(2-1-13) FeKO2 surface (space group R3, rhombohedral) / DFT-r2SCAN (remark: perhaps lowered by a distortion) / surface energy γ 0.63 J m⁻²
(221) Co4Ga8Ir surface (space group P4/mmm, tetragonal) / DFT-r2SCAN / surface energy γ 1.43 J m⁻²